Calculated properties

Calculations on Ta4VC5 in I4/m with r²SCAN+rVV10 yield a formation energy from the elements of -0.68 eV/atom.
With DFT (PBE), we obtain for VP2O7 in Ama2 a formation energy from the elements of -1.95 eV/atom.